We ran GGA-PBEsol on a (110)-oriented surface of Ta-Nb-Ru compound TaNb₃Ru₄ (space group P4/mmm) (6.4 Å film) and found that its surface energy σ is 2.57 J m⁻².

We ran HISS+SOC on a (110)-oriented surface of Zr-Au compound Zr₃Au (space group P4/mmm) (4.5 Å film) (remark: doubtful: it includes the strain energy of another functional's geometry) and found that its surface energy σ is 1.65 J m⁻².

We ran r²SCAN+SOC on a (101̄0)-oriented surface of Mg-La-Pt-Pd compound Mg₃La₃Pt₂Pd (space group P6̄2m) (19.8 Å film) and found that its surface energy σ is 1.06 J m⁻².

When the (110) surface of CaRhN (space group P4/mmm) (12.6 Å film) is calculated with r²SCAN+SOC, the surface energy σ is 0.85 J m⁻².